hexagonal BaAl(BO3)F2 (space group #190) (gap: HSE06) was studied in the Bethe-Salpeter equation (on r2SCAN's bands), where its binding energy of the lowest singlet exciton by the Bethe-Salpeter equation equals 1.550 eV, its height of the first bright exciton above the lowest singlet equals 659 meV, its total oscillator strength of the first bright exciton equals 4.65 per nm³, its best-polarised oscillator strength of the first bright exciton equals 7.0 per nm³ and its height of the lowest singlet exciton above the lowest triplet equals 177.1 meV.